rev-vdW-DF2 gives the reaction 1/2 [NiCl2]2(g) + 5/2 SiH4(g) → NiSi2(s) + 1/2 SiCl4(g) + 5 H2(g) (remark: this method missed its lab check, putting depositions too far uphill) a reaction energy (electronic) of -3.90 eV, a thermodynamic driving force as ΔG of reaction at 200 °C, each gas at 1 bar of -4.98 eV, a thermodynamic driving force as ΔG of reaction at 300 °C, each gas at 1 bar of -5.17 eV and a thermodynamic driving force as ΔG of reaction at 400 °C, each gas at 1 bar of -5.38 eV. harmonic transition-state theory on rev-vdW-DF2 gives the reaction Ru(C6H6)(chd)* → Ru(C6H6)* + chd* on Ru(10-15) precovered with 5.9 O per nm² (1.69 nm² cell, chd: 1,3-cyclohexadiene) (remark: this method missed its lab check on clean surfaces' barriers; the barrier may be far too high, as the path may not begin at the reactant's lowest pose; the layer rearranges into a higher form than its reference, and a lower one may exist; the search may have missed a lower arrangement of the layer; no saddle was found on the path; may be too fast, as any rise to the separated fragments isn't counted) a log10(reaction probability per collision from the gas) at 300 °C, site blocking by the layer ignored of 0.0. r2SCAN on HSE06 geometries predicts that a pair made of antisite carbon on the silicon sublattice and a chlorine-on-carbon substitution in 4H-silicon carbide (4H, charge state +2, S = 1/2, hexagonal Si and quasi-cubic C sites, approximately Cs symmetry) has a total carbon spin population of 0.69 electrons, a total chlorine spin population of 0.02 electrons and a total silicon spin population of 0.28 electrons. r2SCAN predicts that S on Si's site next to Se on Si's site in diamond cubic Si in Fd-3m (net spin 1 μB at charge +1 and 0 μB at charge 0) (remark: depends on the cell's size; such barriers missed their lab check, and real ones can be far lower) has a Marcus electron-capture barrier, q = +1 of 0.17 eV. r2SCAN gives an O atom (bonded to 3 Ga; 2.79 Å from the defect) (the higher in coupling of 2 such) at an O vacancy holding one H (charge +1; as H on metal; the missing O was bonded to 3 Ga; nearest metals Ga at 1.9 Å, Ga at 2.2 Å, Ga at 2.2 Å, Ga at 3.2 Å and Ga at 3.4 Å) in amorphous Ga2O3 (remark: such values missed their lab check; a learned potential made the glass) an electric quadrupole coupling constant C_Q of the O-17 nucleus of 6.46 MHz and an asymmetry η_Q of the quadrupole coupling tensor of 0.28. HSE06 predicts that a pair made of a nitrogen-on-oxygen substitution and a missing oxygen atom in baddeleyite-type hafnium oxide (at O sites with 3 Hf neighbors (average 2.08 Å) and 3 Hf neighbors (average 2.08 Å), spin moment 1 μB in the +2 charge state and 0 μB in the +1 charge state, with the +1 charge state in a metastable structure) (remark: one charge is never the lowest (negative U); the host also self-traps holes; such energies were too low in their lab check) has a vertical photoluminescence energy for hole capture at charge +1 of 0.67 eV and a vertical photoionisation energy for hole release from charge state +2 of 3.07 eV. r2SCAN with HSE06 band edges gives a cadmium-on-yttrium substitution in rhombohedral yttrium oxyfluoride in R3̄m (Δμ_i = 0 for all elements, relative to the elemental phases) (remark: not checked against measurements) an energy of defect formation with the Fermi level at the gap centre of 6.90 eV and a most stable charge state with the Fermi level at midgap of -1 e. transition-state theory on r2SCAN+rVV10 predicts that a Fe adatom on Zn(0001) (remark: this method missed its lab check on barriers; only a scale, as the barrier is under 3 kT) has a per-path rate constant for hopping in the lowest-barrier direction at 25 °C of 3.8e+11 s⁻¹, a per-path rate constant for hopping in the lowest-barrier direction at 100 °C of 5.7e+11 s⁻¹, a per-path rate constant for hopping in the lowest-barrier direction at 250 °C of 8.9e+11 s⁻¹ and a per-path rate constant for hopping in the lowest-barrier direction at 400 °C of 1.1e+12 s⁻¹. r2SCAN-D4//ωB97X-D3(BJ) gives the reactant complex of the gas-phase protolysis Nb((CH3)3CN)(N(CH3)2)3 + (CH3)2NNH2 → Nb(CH3N(CH3)NH)((CH3)3CN)(N(CH3)2)2 + HN(CH3)2 (multiplicity = 1) (remark: not checked against measurements) a H_rel (298 K, separated reactants as zero) of -37.0 kJ/mol. transition-state theory on HSE06-D3(BJ) on r2SCAN+rVV10 geometries gives one He atom on a free-standing trigonal prismatic (1H) WSe₂ monolayer with one top-plane Se atom removed (remark: not checked against measurements; rough, by a factor of ten or more; no tunnelling) a log10 of the permeation rate per pore in s⁻¹ from the gas at 1 bar and 25 °C of -81.2 and a log10 of the permeation rate per pore in s⁻¹ from the gas at 1 bar and 400 °C of -32.3. r2SCAN+rVV10 gives a 6-layer stack of WS2 in AbA CaC AbA CaC AbA BcB stacking (sites lettered from the bottom, anions in capitals) (remark: not checked against measurements) a V_2 − V_1 (mean electrostatic potential at each layer's atoms, layers numbered from the bottom) of 60.2 mV, a 2D electron density gained by layer 2 from layer 1 beneath it of -1.77 ×10¹² cm⁻², a V_3 − V_2 (mean electrostatic potential at each layer's atoms, layers numbered from the bottom) of -53.9 mV, a 2D electron density gained by layer 3 from layer 2 beneath it of 1.73 ×10¹² cm⁻², a V_4 − V_3 (mean electrostatic potential at each layer's atoms, layers numbered from the bottom) of 54.5 mV and a 2D electron density gained by layer 4 from layer 3 beneath it of -1.74 ×10¹² cm⁻². harmonic transition-state theory on RPBE//rev-vdW-DF2 predicts that the HCOOH* → HCO* + OH* step on acac-precovered Rh(111) (1.9 acac nm⁻²) (1.57 nm² cell, acac: acetylacetonate) has a log10 of the forward rate constant in s⁻¹ at 200 °C of 5.3, a log10 of the forward rate constant in s⁻¹ at 300 °C of 6.4, a log10 of the forward rate constant in s⁻¹ at 400 °C of 7.3 and a log10(k_rev/s⁻¹) at 300 °C, per site at unit coverages of 9.9. DD-PBE0 on HSE06 geometries gives a pair made of a manganese-on-gallium substitution and a tin-on-gallium substitution in hexagonal gallium nitride (charge +1, spin 2, about C1 symmetry, nucleus: Sn with 4 N at 2.02 to 2.05 Å, part of the defect, 3.27 Å from the atom with the most spin) a net spin within the atom's Voronoi cell of 0.009 electrons. harmonic transition-state theory on r2SCAN+rVV10//rev-vdW-DF2 predicts that adsorbed CH₃CH₂C → adsorbed CH₃CHC + adsorbed H on θ-CuAl₂(101) with Al/Cu termination (remark: the same calculation in rev-vdW-DF2 missed its lab check on barriers) has a log10 of the forward rate constant in s⁻¹ at 200 °C of 4.8, a log10 of the forward rate constant in s⁻¹ at 300 °C of 6.2, a log10 of the forward rate constant in s⁻¹ at 400 °C of 7.2 and a log10(k_rev/s⁻¹) at 300 °C, per site at unit coverages of 4.7. RPBE//rev-vdW-DF2 predicts that HCOOH* dissociation to CHOH* + O* on CO/Ir(211) with 9.1 CO species/nm² (simulation cell of 1.09 nm² in the surface plane) (remark: not checked against measurements) has a ΔE of reaction with adsorbates at infinite separation of 1.51 eV. transition-state theory with Eckart tunneling on PW6B95-D3(BJ)//ωB97X-D3(BJ) gives the gas-phase reaction HF + SiCl(OSiH3)3 → HCl + SiF(OSiH3)3 (second reactant: a molecular model of a chloride; surface modeled: silica) (remark: not checked against measurements) a log10 of the bimolecular rate constant in cm³/(molecule·s) at 100 °C (high-pressure limit) of -29.3, a log10 of the bimolecular rate constant in cm³/(molecule·s) at 200 °C (high-pressure limit) of -26.0, a log10 of the bimolecular rate constant in cm³/(molecule·s) at 300 °C (high-pressure limit) of -23.8 and a log10 of the bimolecular rate constant in cm³/(molecule·s) at 400 °C (high-pressure limit) of -22.2. RPBE//rev-vdW-DF2 predicts that the reaction Al(N(CH3)2)3* → Al(N(CH3)2)2* + N(CH3)2* on Al/Ni-terminated NiAl(110) precovered with 1.2 iPr-amd per nm² (1.64 nm² cell, iPr-amd: N,N'-diisopropylacetamidinate) has an E_TS(covered) − E_TS(clean), both relative to the gas phase of 2.23 eV. r2SCAN gives an O vacancy with added NH near the interface of SiO2 on the polar faces of 4H-SiC (model 3) (0.8 Å into the amorphous SiO₂ from interface 1, the Si face (0001) of 4H-SiC against SiO₂) (remark: one site in one model; the passivant doesn't stay bonded at the defect; its rebonding leaves an atom further out short of a bond; not checked against measurements) a binding energy with respect to a gas-phase NH radical, positive when bound, with charge q = +1 before and after of 5.65 eV. PBEsol ΔSCF on r2SCAN geometries predicts that a pair made of a carbon-on-oxygen substitution and a lanthanum-on-hafnium substitution in HZO in Pc (polar orthorhombic phase, Hf and Zr in alternate (001) planes, charge +1, on the O site with 2 Hf at 2.12 to 2.24 Å and 2 Zr at 2.15 to 2.26 Å, atom: O with 1 C at 1.50 Å, 2 Zr at 2.18 to 2.32 Å and 2 Hf at 2.30 to 2.76 Å, 1.5 Å from the defect) (remark: such values missed their lab check) has an O 1s core-level shift relative to the same site in the perfect crystal of 1.64 eV and an O 1s XPS chemical shift vs. the mean of all oxygen sites in the defect-free crystal of 1.87 eV. PBEsol predicts that the band of the N-C stretch of CH2 bonded to C and N (mixed with the N-C stretch of CH3 bonded to N; 2 modes per cell) at the reacting site after the step O-H* + O-Hf(NEtMe)3* → (O)2Hf(NEtMe)2* + HNEtMe (earlier: Hf(NEtMe)4 binds at O-H and loses NEtMe as HNEtMe) on amorphous SiO2 with 4.1 OH per nm² (1.5 nm² cell) (remark: one small patch, and a learned potential made the glass; the product may have lower forms) has an average interatomic distance in the bonds that stretch of 1.454 Å. r2SCAN ΔSCF on r2SCAN+rVV10 geometries gives an N atom (bonded to 5 Cu of the surface) of adsorbed atomic N on clean (100) surface of copper (surface concentration Γ = 0.99 nm⁻²) a N 1s BE (vs. E_F, one-point calibration to experiment) of 396.31 eV. r2SCAN predicts that CoAl in Pm-3m (in uniaxial strain normal to (100), lateral lattice held) (remark: run without spin, though a magnetic state lies lower at the highest stress; past the first instability in r2SCAN) has a volume change at 48% tensile strain of 48.0 %, a volume change at 51% tensile strain of 51.0 %, a volume change at 54% tensile strain of 54.0 %, a volume change at 57% tensile strain of 57.0 %, a volume change at 60% tensile strain of 60.0 % and a volume change at 63% tensile strain of 63.0 %. PBEsol predicts that ZnO in P63mc (wurtzite structure, under a constant hydrostatic tension of 2 GPa, in tension along [2-1-10], other stresses relaxed, stress and strain counted from the hydrostatic state) has a tensile stress (true) at 1% extension of 1.19 GPa, a tensile stress (true) at 2.5% extension of 2.94 GPa, a tensile stress (true) at 5% extension of 5.86 GPa, a tensile stress (true) at 7.5% extension of 8.61 GPa, a tensile stress (true) at 10% extension of 11.3 GPa and a tensile stress (true) at 12.5% extension of 13.7 GPa. r2SCAN+rVV10 gives one Ar atom in CaMgSi₂O₆ (amorphous) (most favorable site in one cell, center to nearest glass atom 2.65 Å before insertion, shortest contact after insertion 2.78 Å for Ar–Ca, no thermal motion) (remark: a learned potential made the glass) a highest harmonic normal-mode frequency of the gas species with the glass network fixed of 200 cm⁻¹, a harmonic vibrational frequency of the guest's 2nd highest mode with the glass atoms frozen of 170 cm⁻¹ and a guest harm. vib. freq. (3rd highest, glass fixed) of 130 cm⁻¹.